Calculated properties

We ran WC on hexagonal ZrN (P63/mmc) (under +0.8% of biaxial strain in the (0001) plane) and found that its density of states within about 0.4 eV of the Fermi level is 0.258 states/eV per atom.
When a neutral W vacancy in WB (C2/c) (32-atom cell) is calculated with r2SCAN+rVV10, the density of states within about 0.4 eV of the Fermi level is 0.307 states/eV per atom.
We ran PBEsol on Bi at the Se position (BiSe) (site 1 of 3) in a sheet of Ta2PdS3Se3 (1 in 9) and found that its density of states within about 0.4 eV of the Fermi level is 0.218 states/eV per atom.
We ran PBEsol on Mn substituting for Ni in MgNi2O4 (I41/a) (12.5% Mn) and found that its density of states within about 0.4 eV of the Fermi level is 0.389 states/eV per atom, its spin polarisation near the Fermi level is 72.63 %, its net spin moment of the cell is 11 μB and its largest spin moment on one atom is 2.725 μB.
We ran PBEsol on Ir at the Ru position (IrRu) in orthorhombic Al4NiCoRu2 (Cmmm) (25% Ir) and found that its density of states within about 0.4 eV of the Fermi level is 0.437 states/eV per atom.
We ran TPSS on trigonal Al2Nb3Ti3C4 (P3m1) and found that its density of states within about 0.4 eV of the Fermi level is 0.317 states/eV per atom.
We ran PBEsol on HfTi4N5 (R-3m) and found that its density of states within about 0.4 eV of the Fermi level is 0.382 states/eV per atom.
When cubic ReHgO3 (Pm-3m) is calculated with optB88-vdW, the density of states within about 0.4 eV of the Fermi level is 0.574 states/eV per atom.
When monoclinic Ni7Co2Fe2Mn (P2/m) is calculated with r2SCAN, the density of states within about 0.4 eV of the Fermi level is 0.576 states/eV per atom, the spin polarisation near the Fermi level is -46.75 %, the largest spin moment on one atom is 3.446 μB and the energy of mixing from Mn3Co2Ni7 and Fe3Co2Ni7 in the P2/m structure is 1.909 meV/atom.
When B substituting for C in TiNbC2 (R-3m) (1 in 14) is calculated with WC, the density of states within about 0.4 eV of the Fermi level is 0.315 states/eV per atom.
When orthorhombic CoMo3B3 (Cmcm) is calculated with AM05, the density of states within about 0.4 eV of the Fermi level is 0.469 states/eV per atom.
When cubic YB6 (Pm-3m) is calculated with SCAN, the density of states within about 0.4 eV of the Fermi level is 0.117 states/eV per atom.
When rhombohedral CuOs2LiO6 (R32) is calculated with PBEsol, the density of states within about 0.4 eV of the Fermi level is 0.630 states/eV per atom.
We ran r2SCAN on cubic Bi3Na (Pm-3m) and found that its density of states within about 0.4 eV of the Fermi level is 0.522 states/eV per atom.
When As at the S position (AsS) (site 4 of 4) in trigonal MoNbS4 (P-3m1) (4.17% As) is calculated with GFN1-xTB (tight binding), the density of states within about 0.4 eV of the Fermi level is 0.620 states/eV per atom.
We ran WC on Cl at the B position (ClB) in tetragonal Co2B (I4/mcm) (1 in 8) and found that its density of states within about 0.4 eV of the Fermi level is 1.052 states/eV per atom, its spin polarisation near the Fermi level is -46.83 %, its net spin moment of the cell is 13.55 μB and its largest spin moment on one atom is 0.910 μB.
When W3Au (Fm-3m) is calculated with PBEsol, the density of states within about 0.4 eV of the Fermi level is 1.015 states/eV per atom.
When Li at the Sn position (LiSn) in romarchite (SnO) (1 in 16) is calculated with LDA, the density of states within about 0.4 eV of the Fermi level is 0.097 states/eV per atom.
We ran PBE on V substituting for Ti in ZrTi2N3 (I4/mmm) (1 in 10) and found that its density of states within about 0.4 eV of the Fermi level is 0.425 states/eV per atom, its spin polarisation near the Fermi level is 0.97 %, its net spin moment of the cell is 0.728 μB and its largest spin moment on one atom is 0.697 μB.
We ran PBEsol on S at the P position (SP) (4-fold site) in orthorhombic WP2 (Cmc21) (1 in 24) and found that its density of states within about 0.4 eV of the Fermi level is 0.181 states/eV per atom.
We ran LDA on P at the S position (PS) (site 1 of 3) in trigonal WNbS3Te (P3m1) (1 in 12) (remark: doubtful) and found that its density of states within about 0.4 eV of the Fermi level is 0.507 states/eV per atom.
We ran r2SCAN+D3(BJ)-ATM on a neutral vacancy on the C sublattice (v_C) (next to 3 Ti and 3 V) in trigonal VTi3Si2C2 (P3m1) (32-atom cell) (remark: doubtful: the average over energy may be far from the value at the Fermi level itself, and can even change the other way) and found that its density of states within about 0.4 eV of the Fermi level is 0.496 states/eV per atom.
When trigonal VSc2N3 (P-3m1) is calculated with LDA, the density of states within about 0.4 eV of the Fermi level is 0.302 states/eV per atom.
We ran r2SCAN on neutral antisite Zn on the Pb sublattice (ZnPb) in tetragonal PbZnPdRu (P4mm) (32-atom cell) and found that its density of states within about 0.4 eV of the Fermi level is 0.450 states/eV per atom.